V_O–S complex near the a-SiO2/a-InGaZnO4 interface, within non-crystalline InGaZnO4, 0.8 Å from interface no. 1 | DFT (r2SCAN) (remark: one site in one model; a lower structure may be missing; the passivant doesn't stay bonded at the defect; includes a wider rearrangement of the stack; an unsure charge correction; its depth differs with its charge; not checked against measurements) | passivation reaction energy (negative if exothermic) exchanging atoms with orthorhombic S8 (Fermi level at mid-gap of amorphous InGaZnO4) -1.89 eV | passivation reaction energy (negative if exothermic) from H2S, releasing H2 (Fermi level at mid-gap of amorphous InGaZnO4) -1.61 eV
nitrogen vacancy with an added sulfur atom near the interface of Al2O3 deposited on GaN(0001), interface 1 (Al2O3 on Ga-polar GaN(0001)), 1.5 Å into the GaN | HISS (remark: one site in one model; the defect moves or rebonds away from this site; includes a wider rearrangement of the stack; not checked against measurements) | passivation reaction energy (negative if exothermic) exchanging atoms with orthorhombic S8 (Fermi level at mid-gap of GaN) -1.71 eV | passivation reaction energy (negative if exothermic) from H2S, releasing H2 (Fermi level at mid-gap of GaN) -1.22 eV